Calculated properties

Hf3TiN4 (R-3m), (01-15) surface by r2SCAN -> surface energy 1.89 J/m²
tetragonal K₂HgGeSe₄ (I-42m, #121), (211) face by r2SCAN -> surface energy 0.31 J/m²
monoclinic Pd₃Au₇ (C2/m, #12), (310) face by r2SCAN -> surface energy 1.23 J/m²
monoclinic ZrCrMn (Pm, #6), (20-1) face by r2SCAN -> surface energy 2.02 J/m²
Suzuki-type Na₆MgCl₈, (100) face by r2SCAN -> surface energy 0.21 J/m²
cubic Li₂CuSb (F-43m, #216), (221) face by r²SCAN+rVV10 (remark: may be polar) -> surface energy 0.73 J/m²
Tb2W2C3 (C2/m), (001) surface by r2SCAN -> surface energy 2.03 J/m²
Au2ZnGa2 (P-3m1), (01-11) surface by r2SCAN -> surface energy 0.54 J/m²
CuAu-I ordered InGaAs2 (P-4m2), (112) surface by r²SCAN+rVV10 -> surface energy 0.74 J/m²
chalcopyrite LiGaTe2 (I-42d), (101) surface by r2SCAN -> surface energy 0.36 J/m²
rhombohedral MnFe₃Si₄ (R3, #146), (11-20) face by r2SCAN -> surface energy 1.98 J/m²
orthorhombic Ta₆Mo₅Mn (Immm, #71), (101) face by r2SCAN -> surface energy 3.04 J/m²
tetragonal MnPd₄ (I4/m, #87), (001) face by r2SCAN -> surface energy 1.71 J/m²
orthorhombic Sr₂Si, (011) face by r2SCAN -> surface energy 0.64 J/m²
orthorhombic Y₆Ni₂Rh (Immm, #71), (101) face, no spin by r2SCAN -> surface energy 1.06 J/m²
orthorhombic CaMgSi (Pnma, #62), (112) face by r2SCAN -> surface energy 0.95 J/m²
rhombohedral ordered MgSe₀.₅S₀.₅ (R3m, #160), (01-18) face by r2SCAN -> surface energy 0.59 J/m²
ScNi4Au (F-43m), (210) surface by r2SCAN -> surface energy 2.15 J/m²
orthorhombic La₃Pd₄Zn₄ (Immm, #71), (114) face by r2SCAN -> surface energy 1.02 J/m²
triclinic C₁₈H₅BO₂NSClF₁₀ (P-1, #2), (101) face by r²SCAN+rVV10 -> surface energy 0.13 J/m²
hexagonal HgTi₃N₂ (P6₃/mmc, #194), (10-11) face by r2SCAN -> surface energy 1.79 J/m²
orthorhombic FeCoB (Fmmm, #69), (010) face by r2SCAN -> surface energy 2.82 J/m²
orthorhombic K₂CuP (Cmcm, #63), (100) face by r²SCAN+rVV10 -> surface energy 0.38 J/m²
hexagonal La₂Mn₃Cu₉As₇ (P-6, #174), (10-11) face by r2SCAN (remark: perhaps lowered by a distortion) -> surface energy 0.84 J/m²